DFT results

compound; space group; system; method; remark; result
monoclinic C1 N6 Si4 Y2; No. 14; -; DFT (r2SCAN); -; "hole effective mass at 3° from the a axis 1.8 m_e; hole mass along the b-axis 1.9 m_e; hole eff. mass (3° from ab-plane normal) 12 m_e"
trigonal Cu2 F9 K1 Rb3; No. 164; -; hybrid DFT (HSE06); -; calculated bandgap 1.0 eV
monoclinic Mo2 Ti1 V6; No. 12; -; DFT (r2SCAN); metallic, and in good metals electrons carry most of the heat; "bulk/shear modulus ratio 3.25; speed of sound (longitudinal) 5.61 km s⁻¹; transverse sound velocity 2.62 km s⁻¹; mean sound velocity vm 2.95 km s⁻¹; TD 363 K; minimum lattice thermal conductivity κ_min 1.0 W/m-K"
tetragonal Al1 Ir2 W1; No. 123; 193Ir Mössbauer resonance; DFT (r2SCAN); -; Ir Mössbauer isomer shift with respect to iridium metal 0.36 mm/s
monoclinic Cs1 Po2 Ti1; No. 15; -; r2SCAN+rVV10 shifted to the HSE06 gap; -; "long-wavelength refractive index 2.48; optical dielectric constant 6.16; index of refraction at 589 nm 2.90; birefringence in the long-wavelength limit 0.386; 589 nm birefringence 0.832; direct-transition absorption onset at α = 1 × 10⁴ cm⁻¹ 1.93 eV"
CsCl-type RbBr; No. 221; -; r2SCAN+rVV10; -; "elastic stiffness constant C11 40.8 GPa; elastic stiffness constant C12 9.1 GPa; elastic stiffness constant C44 9.9 GPa"
Pd6Pt3Ga; P21/m; -; DFT (r2SCAN); -; maximum ρλ over the transport axes 13.1 ×10⁻¹⁶ Ω m²
CaMo2O5(SeO3)2; P-1; -; r2SCAN+rVV10; -; "hull distance 2 meV atom⁻¹; cohesive energy 5.05 eV atom⁻¹; density ρ 4.22 g/cm3"
rhombohedral Na1 Pu1 Se1 Te1; No. 160; -; r2SCAN+rVV10; -; "hull distance 7 meV atom⁻¹; cohesive energy 4.07 eV atom⁻¹; density ρ 6.72 g/cm3; SOC-corrected formation energy -1.533 eV atom⁻¹"
rhombohedral As2 Ga2 O7 Sr1; No. 155; -; DFT (r2SCAN); -; "hole effective mass in the ab plane 6.4 m_e; hole effective mass along the c axis 2.9 m_e"
Ba2ScGeO6; Fm-3m; -; DFT (r2SCAN); -; E_f -2.8 eV atom⁻¹
Ni5PdPt4; P4/mmm; -; DFT (r2SCAN); -; "fractional change in magnetic moment per fractional change in volume 0.97; modulus of hydrostatic compression 222 GPa"
Tl2BaTcBr8; P2/m; -; r2SCAN+rVV10; -; magnitude of the Tc spin magnetic moment with spin-orbit coupling 2.06 μ_B
monoclinic Cl6 K2 Tl1 U1; No. 12; -; r2SCAN+U; -; "U 5f orbital occupancy per atom 3.2; occupied U 5f band center relative to the valence band maximum -0.18 eV; Cl 3p orbital occupancy per atom 5.5; occupied Cl 3p band center relative to the valence band maximum -4.14 eV"
Na3TbDy2O6; C2/m; -; DFT (r2SCAN); -; "shortest Dy–O bond length 2.29 angstrom; shortest Tb–O bond length 2.30 angstrom; shortest Na–O bond length 2.51 angstrom"
orthorhombic Ni1 Pa1 Rb1 Se3; No. 63; -; r2SCAN+rVV10; -; "electron DOS mass mde 23 m_e; effective density of states in the conduction band at 300 K 2.7e+21 cm^-3; splitting between the lowest and second-lowest conduction bands 0.00 eV; hole mass 3.0 m_e; density of states effective mass of holes 6.4 m_e; effective valence band density of states (300 K) 4e+20 cm^-3"
monoclinic Ca2 Fe1 Mn3 O12 Sr2; No. 6; -; hybrid DFT (HSE06); -; calculated spin-resolved band gap (one channel) 1.71 eV
Nd10S19; P42/n; -; DFT (r2SCAN); 4f levels left out; "hull distance 0.0 meV atom⁻¹; density ρ 5.22 g/cm3"
monoclinic B3 Eu1 Li1 S6; No. 9; -; DFT (r2SCAN); -; μ_Eu 6.85 μ_B
hexagonal C2 Nb4 P1 Zn1; No. 187; -; DFT (r2SCAN); -; cell volume per atom 14 Å^3/atom
orthorhombic Ba1 Bi2 Ir1; No. 63; -; r2SCAN+rVV10; -; maximum ρλ over the transport axes 59.7 ×10⁻¹⁶ Ω m²
1:2 ordered perovskite Ba3NiNb2O9; -; -; r2SCAN+U; -; "average Bader charge of Ba 1.59 e; average Bader charge of Ni 1.37 e; average Bader charge of Nb 2.80 e; average Bader charge of O -1.31 e"
orthorhombic Mg6 Sr1 Y5; No. 71; -; DFT (r2SCAN); -; cell volume per atom 29 Å^3/atom
orthorhombic B1 Co1 Mn1; No. 62; -; DFT (r2SCAN); -; net spin moment 1.5 μB per atom